formula, symmetry, case, method, remark, r2SCAN adsorption energy of H relative to that of CO [eV]
tetragonal Bi4Pb3Pd3, No. 87, slab: large, r2SCAN meta-GGA, +1.08 eV on another face, 1.38
hexagonal Au2Bi3Na3Ni, No. 189, slab: large, r2SCAN meta-GGA, +0.19 eV on another face, 1.23